First-principles data

[rev-vdW-DF2//r2SCAN+rVV10] CF2 adsorbed on aminated monoclinic HfO2(001), with 3.8 bridging NH2 and 3.8 bridging OH per nm², coverage 0.95 per nm², reacted: CHF2 (with H from the surface, on N) (remark: not checked against measurements; the surface is metastable, as it has a lower form; other products may be lower): reactive adsorption energy from the gas (negative if exothermic) = -2.71 eV
[CCSD(T)//ωB97X-D3(BJ)] the gas-phase dissociative ionization e⁻ + SiH(vinyl) → SiH + C2H3⁺ + 2 e⁻ (remark: not checked against measurements): thermodynamic energy threshold E_thr at 0 K = 12.22 eV
[r2SCAN ΔSCF on r2SCAN+rVV10 geometries] bare CoSi2(111), ending in a Si-Co-Si trilayer, surface Co atom (bonded to 7 Si, and to Cl of the adsorbate; 0.5 Å below the adsorbate-free surface's top heavy atom) beside reacted SiMeCl3 (split into CH3Cl2Si (on Co and Si) and Cl (on Co and Si)), coverage 0.91 per nm² (remark: its lab check passed, but had no case like this; other products may be lower): EB(Co 2p3/2) − EB(substrate Co 2p3/2) = -0.25 eV, Co 2p3/2 CLS in the initial-state approximation, relative to the substrate peak = -0.07 eV, final-state contribution to the Co 2p3/2 core-level shift relative to the substrate peak = -0.18 eV
[HSE06] sinoite (Si2N2O), defect pair of substitutional B on the Si site and an O vacancy (B_Si–V_O), charge 0, spin 1/2, about C1 symmetry, nucleus: O with 2 Si at 1.62 Å, 3.78 Å from the atom with the most spin: local p-channel spin population (PAW-sphere projection) = 0.002 electrons
[PBE0-D3(BJ)] gas-phase reaction BH2Et → BH3 + C2H4 (remark: not checked against measurements): ΔH_rxn at 298 K = 158.3 kJ/mol, ΔS_rxn at 298 K and 1 bar = 126 J/(mol K)
[HSE06 on r2SCAN geometries] added Rh atom in a-SiN:H (H content 20 at.%), mean over the most stable site of each cell (remark: not checked against measurements; the glass is a bond-switching model; the guest binds to a flaw of the glass in some cells): (+2/+1) defect level above the top of the valence band = 0.75 eV
[r2SCAN with HSE06 band edges] α-AlF3, substitutional S on the F site (S_F) (remark: an unsure finite-size correction; the carriers may be the host's own; a charge may not be stable; the host's gap may be too narrow; this method missed its lab check): (+5/+4) defect level above the top of the valence band = 0.78 eV, (+5/+4) defect level below the bottom of the conduction band = 9.73 eV
[HSE06 + transition-state theory with r2SCAN prefactors] O-site vacancy in an amorphous InGaZnO4 model cooled at 270 K/ps, mean over samples (remark: a learned potential made the glass; not checked against measurements): log10 D (cm²/s) at 100 °C, q = +2 = -20.8, log10 D (cm²/s) at 200 °C, q = +2 = -16.6, log10 D (cm²/s) at 300 °C, q = +2 = -13.9, log10 D (cm²/s) at 400 °C, q = +2 = -12.1
[ωB97M-V//r2SCAN+rVV10] H/Si(001)-(2×1), H-covered everywhere but the reaction site, reaction SiH2Cl* + H* → SiH2* + HCl(g) (elimination from an adsorbed fragment; the group's Cl leaves with the other site's H) at the two atoms of one dimer (Ge-SiH2Cl and Ge-H), 2.36 nm² surface cell (remark: not checked against measurements; the path's product lies well above the lowest): reaction energy to the separated products = 2.97 eV, reaction energy ΔE before by-product desorption, products adsorbed = 2.72 eV, desorption energy of the gas-phase product = 0.25 eV
[r2SCAN ΔSCF] amorphous ternary oxide containing indium and zinc in a mole ratio of 1 to 1, In atom (with a share of the trapped electrons; neighbours O at 2.09, 2.12 and 2.34 Å; nearest metal Zn at 2.95 Å; 3.65 Å from the defect) at interstitial H (charge -1; as a hydroxyl; nearest metals Zn at 2.7 Å, In at 2.7 Å, In at 2.8 Å, Zn at 2.8 Å and In at 3.0 Å) (remark: not checked against measurements; a learned potential made the glass; it may ionize in a larger cell; metals trap two of the electrons, and in HSE06 such forms are almost never as stable as charge +1; includes a lasting rearrangement of the glass; without the cell's charged background, about 0.2 eV higher per unit of positive charge): In 3d binding energy relative to the average for indium in the defect-free film = -0.09 eV
[ωB97M-V//r2SCAN+rVV10] a-SiO2 with a surface OH coverage of 4.1 per nm², reaction [C2H3O2]* + Ru(acac)2(CO)2 → [C2H3O2]Ru(acac)2(CO)* + CO (Ru(acac)2(CO)2 = bis(acetylacetonato)dicarbonylruthenium) at a full inhibitor layer of acetic acid (bound by AcOH + OH* → C2H3O2* + H2O; 3.4 per nm²), 1.45 nm² supercell (remark: not checked against measurements; one patch of a glass that a learned potential made; the slab has a lower form): reaction energy to the adsorbed products, relative to the separated reactants = 0.00 eV
[harmonic free energies on RPBE//rev-vdW-DF2] an adlayer of atomic Br on Si-terminated HfSi(210) (axes b < c < a), 1.07 nm² cell (remark: not checked against measurements; rough, and ignores reactions): equilibrium adlayer density at 200 °C in 10 Pa Br2 = 6.5 per nm², equilibrium adlayer density at 300 °C in 10 Pa Br2 = 6.5 per nm², equilibrium adlayer density at 400 °C in 10 Pa Br2 = 6.5 per nm²